Calculated properties

At the hybrid DFT (HSE06) level, a (001) slab of strontium nitride fluoride (ca. 13 Å thick, outermost fluorine exchanged for chlorine) shows a calculated min. direct gap of 2.199 eV.